- gas-phase protolysis YCp3 + HCOOH → Y(HCOO)Cp2 + CpH: r²SCAN-D4//ωB97X-D3(BJ) (remark: the same calculation in ωB97M-V missed its lab check on transition metals' reaction enthalpies) molar reaction enthalpy ΔrH at T = 298 K -82.8 kJ/mol
- O_i near the Al2O3/In0.5Ga0.5As(001) interface with As termination, 0.0 Å into the amorphous Al2O3 from interface 1, the upper As-terminated (001) face of In0.5Ga0.5As against Al2O3, bonded to 2 Al + 1 Ga at charge 0, bonded to 2 Al at charge -2: HSE06 (remark: one site in one model; one charge is only metastable; the glass itself may hold the carrier; the defect moves or rebonds away from this site; this method missed its lab check; includes rebonding) ΔQ (0/-2) 20.5 amu^½ Å
- zinc blende ZnO doped with 4.17% Co on the cation sites, stress-free, one quasi-random Zn46Co2O48 cell: r²SCAN+rVV10 ECN of Zn 4.0, average bond length lav of Zn 1.965 Å, ECN of Co 4.0, average bond length lav of Co 1.967 Å, ECN of O 4.0, average bond length lav of O 1.965 Å
- 4H-SiC(0001) surface with each topmost Si atom terminated by one H, band of the Si-H stretch of SiH bonded to three C (4 modes per cell) at the reacting site after the step Si-H* + Hf(NMe2)4 → Si-Hf(NMe2)3* + HNMe2, 1.0 nm² cell: PBEsol (remark: not checked against measurements; the product may have lower forms) infrared intensity I⊥ (per cell, field perpendicular to the surface plane) 66 km/mol
- the transition state of the gas-phase protolysis Ru(CH2CHCH2)2(cod) + HCl → Ru(CH2CHCH2)(cod)Cl + CH3CHCH2, singlet path, step 2 of 2; cod: 1,5-cyclooctadiene: ωB97X-D3(BJ) imaginary frequency ν‡ (absolute value) 146 cm^-1, Hirshfeld charge of the first reactant fragment 0.57 e
- SiH2(NHtBu)2 adsorbed on α-cristobalite SiO2(101) with 4.9 F per nm², coverage 0.61 per nm², intact: HSE06-D3//r²SCAN+rVV10 (remark: not checked against measurements) adsorption energy (negative if bound) -0.68 eV
- TaCl5* → TaCl4* + Cl* on the Al-terminated Al3Ta(110) surface with 5.0 C2H5/nm² preadsorbed, 1.4 nm² cell: harmonic transition-state theory on optB88-vdW//rev-vdW-DF2 (remark: the same calculation in rev-vdW-DF2 missed its lab check on clean surfaces' barriers; the layer rearranges into a higher form than its reference, and a lower one may exist; no saddle was found on the path; may be too fast, as any rise to the separated fragments isn't counted) log₁₀ of the forward rate constant kf (s⁻¹) at 200 °C 4.4, log₁₀ of the forward rate constant kf (s⁻¹) at 300 °C 6.2, log₁₀ of the forward rate constant kf (s⁻¹) at 400 °C 7.4, log10 of the reactive sticking coefficient at 300 °C, neglecting site blocking by the layer -5.7
- Al3Ir (space group P6_3/mmc, hexagonal), isolated [0001] nanowire with a diameter of 0.82 nm, made, 27 atoms per repeat, as Al20Ir7, 300 K, current along the wire: PBEsol + non-self-consistent spin-orbit coupling on rescaled r²SCAN geometries (remark: not checked against measurements; partly reconstructed from the ideal cut) conductance in the ballistic limit 1.96 G₀, ballistic electrical conductance divided by cross-section area 0.286 ×10¹⁵ S/m², ballistic conductance per unit area normalised by its bulk value 0.754, conductivity normalised by its bulk value at the same constant τ 0.578
- hexagonal germania, P atom occupying a Ge lattice site, charge +1, C2 symmetry, local vibrational mode: the 3rd highest of 9: r2SCAN fraction of the mode's kinetic energy localized on the defect's P atom 0.29, fraction of the mode's kinetic energy on an O atom 1.54 Å from the defect's P (largest fraction among 3 such atoms) 0.28, fractional contribution to the mode's kinetic energy from the 2nd largest contributor of 3 oxygen atoms 1.54 Å from the defect's phosphorus 0.26, fractional contribution to the mode's kinetic energy from the 3rd largest contributor of 3 oxygen atoms 1.54 Å from the defect's phosphorus 0.06, vibration angle of the defect's P atom with respect to the c-axis 71 degrees
- cation–anion codoped Pca2₁ HfO2 (Sc on 6.25% of cation sites, H on 3.12% of anion sites), stress-free, one quasi-random Hf30Sc2O62H2 cell, uniform polarization reversal with the polar and spacer layers swapping roles: HSE06 on r²SCAN+rVV10 geometries (remark: another path to the same state is lower) computed band gap (at the transition state) 6.2 eV
- amorphous In-Ga-Zn-O (In:Ga:Zn = 3:1:1), Zn atom (with a share of the trapped electrons; neighbours O at 2.07, 2.18, 2.26 and 2.38 Å; nearest metal In at 2.68 Å; 5.28 Å from the defect) at interstitial H (charge -1; as a hydroxyl; nearest metals In at 2.3 Å, Zn at 2.3 Å, Zn at 2.6 Å, In at 2.7 Å and In at 2.8 Å): r2SCAN (remark: not checked against measurements; a learned potential made the glass; it may ionize in a larger cell; metals trap two of the electrons, and in HSE06 such forms are almost never as stable as charge +1; without the cell's charged background, about 0.2 eV higher per unit of positive charge; with the core hole its sign may differ) initial-state Zn 1s core-level binding energy shift relative to the Zn average in the defect-free film 0.87 eV, initial-state chemical shift of the Zn 1s XPS binding energy from the same atom's defect-free value 0.41 eV
- uncovered (111) face of iridium, Cl atom (in Cl4Ta; bonded to Ta) of the adsorbed product of the step TaCl5 → TaCl4* + Cl*, coverage 0.98 per nm²: r²SCAN ΔSCF on r²SCAN+rVV10 geometries (remark: not checked against measurements; the product may have lower forms) ΔEB(Cl 2p3/2) + Φ(adsorbate-free surface), relative to the average over 5 Cl bonded to Ta in gaseous TaCl5 -1.93 eV, initial-state part of the Cl 2p3/2 shift (relative to Cl bonded to Ta in gaseous TaCl5, a mean over 5 such atoms, after adding the adsorbate-free surface's work function) 0.03 eV, final-state (screening) part of the Cl 2p3/2 shift (relative to Cl bonded to Ta in gaseous TaCl5, a mean over 5 such atoms, after adding the adsorbate-free surface's work function) -1.96 eV
- sinoite (disilicon dinitride oxide), Mn atom occupying a Si lattice site, charge +1, spin 1, about C1 symmetry, nucleus: Si with 1 O at 1.61 Å and 3 N at 1.71 to 1.76 Å, 3.12 Å from the atom with the most spin: PBEsol on HSE06 geometries net unpaired spin inside the atomic Voronoi polyhedron 0.012 electrons
- amorphous In-Ga-Zn-O (In:Ga:Zn = 10:1:1), In atom (bonded to 5 O; 2.97 Å from the defect) at interstitial H (charge -1; as a hydroxyl; nearest metals In at 2.7 Å, In at 2.8 Å, In at 2.8 Å, In at 3.0 Å and In at 3.0 Å): LAK on r²SCAN geometries (remark: such values missed their lab check, which had only other elements; a learned potential made the glass; metals trap two of the electrons, and in HSE06 such forms are almost never as stable as charge +1; includes a lasting rearrangement of the glass) quadrupole coupling constant C_Q of ¹¹⁵In 195 MHz
- GaN(0001) with its top Ga layer fully capped by OH and H2O in a 3:1 ratio, C atom (in C5H16NSi, which has no bond to the surface; bonded to 3 H and Si; C-Si 1.85 Å; one of 2 alike) of reacted SiMe3(NMe2) (turned into C5H16NSi (with H from the slab, with no bond to the surface)), coverage 0.95 per nm²: r²SCAN on r²SCAN+rVV10 geometries (remark: the slab has an unscreened polarization field; the surface is metastable, as it has a lower form; other products may be lower) C Bader charge (ground state) -0.82 e, q_Bader(C) with the core hole (hole charge included) -1.45 e, screening electrons gained by the adsorbate with the core hole (Bader count, which overstates charge transfer) 0.07, full span of initial-state C 1s XPS shifts within the set of like atoms (highest − lowest) 0.06 eV
- hafnium mononitride (HfN) (space group Fm-3m, cubic), in tension along [110], other stresses relaxed: r2SCAN E_strain at tensile strain ε = 15% 236.0 meV per atom, E_strain at tensile strain ε = 17.5% 305.1 meV per atom
- Nb_Pd point defect in a free-standing Cairo-pentagonal PdSe2 monolayer: r²SCAN+rVV10 (remark: such values missed their lab check) (+/0) defect level above the top of the valence band 0.20 eV, (+/0) defect level below the bottom of the conduction band 1.41 eV, (+1/0) charge transition level relative to the vacuum level -5.42 eV
- gaseous SnHF, name: fluorohydridotin: binary-encounter-Bethe (BEB) theory on G0W0 levels//ωB97X-D3(BJ) (remark: not checked against measurements) total ionization cross section at an incident electron energy of 10 eV 0.0846 Å², total ionization cross section at an incident electron energy of 12 eV 0.493 Å², total ionization cross section at an incident electron energy of 15 eV 1.20 Å², total ionization cross section at an incident electron energy of 20 eV 2.52 Å², total ionization cross section at an incident electron energy of 30 eV 4.19 Å², total ionization cross section at an incident electron energy of 50 eV 5.40 Å²
- molybdenum (Mo) (space group Im-3m, cubic), ordered Sb-for-Mo substitution (1 per 16 Mo sites), neutral Mo15Sb cell of symmetry Pm-3m, in tension along [100], other stresses relaxed: r2SCAN transverse strain perpendicular to the loading direction and to [010] at 13.7% tensile strain -4.1 %, transverse strain perpendicular to the loading direction and to [010] at 15% tensile strain -4.6 %, transverse strain perpendicular to the loading direction and to [010] at 17.5% tensile strain -5.6 %
- amorphous In-Ga-Zn oxide (In:Ga:Zn = 2:3:1), O atom (neighbours Ga at 1.96 Å (which has 4 O), In at 2.22 Å (5 O), In at 2.27 Å (5 O), In at 2.30 Å (6 O); 2.42 Å from the defect) at an O vacancy (charge +2; the missing O was bonded to 4 In; nearest metals In at 2.2 Å, In at 2.4 Å, In at 2.6 Å, Ga at 2.7 Å and In at 2.8 Å), 1 eV broadening, energy scale calibrated to ZnO's measured peak: r²SCAN with a full core hole (remark: not checked against measurements; a learned potential made the glass) cross section at the 1st of 4 maxima in the O K-edge NEXAFS spectrum 1.68 Mb, σ_peak (O K-edge, 2nd of 4 peaks) 0.59 Mb, O K-edge absorption cross section at the 3rd of 4 peaks 0.44 Mb, absolute height of the 4th of 4 oxygen K-edge XAS peaks 0.46 Mb
- Si-doped InAlP2 (P-4m2, 6.25% of Al sites substituted, 6.8×10²⁰ cm⁻³), ordered alloy, periodic array of neutral dopants, at the undoped r2SCAN lattice, no spin-orbit coupling: r2SCAN (remark: not checked against measurements) number of conduction-band electrons per donor 1
- short-circuited Pt/o-Hf0.5Zr0.5O2/Pt heterostructure (polar Pca2_1 phase, all layers (111)-oriented), 6 cation planes thick, ordered alloy, fcc Pt strained to fit the film, abrupt single-domain model, polarization counted from cubic fluorite, with 1/2 O added for each outermost cation at its top interface, at the bottom electrode: TASK on r²SCAN+rVV10 geometries (remark: the same calculation in r2SCAN+rVV10 missed its lab check; an electrode reconstructed; includes any change in the interface's bonding) ferroelectric modulation of the electron barrier height (polarisation away from minus towards the electrode) 0.29 eV
- formation of neutral [Sn(C2H4NO2)(OH)(H2O)] and H⁺ from the [Sn(C2H4NO2)(H2O)2]⁺ cation in water, ligand, in any protonation state: glycinate: ωB97M-V/SMD//B3LYP-D4 with no outer waters and a literature proton hydration energy (remark: this method missed its lab check; the method's mean absolute error on like measurements is 4.1 log units) pKa value at 25 °C 0.9, standard Gibbs free energy change for the reaction at 25 °C 5.3 kJ/mol
- reaction Ni(tmeda)(CH3)Cl* + H* → Ni(tmeda)Cl* + CH4* on Al-terminated Ni2Al3(10-11), tmeda: tetramethylethylenediamine: harmonic transition-state theory on RPBE//rev-vdW-DF2 (remark: a bond is so stretched that an adsorbate may be little more than its pieces; the barrier may be far too high, as the path may not begin at the reactant's lowest pose; only an estimate, as no saddle converged; further bonds break past the saddle) log10 k_fwd (s⁻¹ per site, unit coverages) at 200 °C -10.7, log10 k_fwd (s⁻¹ per site, unit coverages) at 300 °C -6.4, log10 k_fwd (s⁻¹ per site, unit coverages) at 400 °C -3.3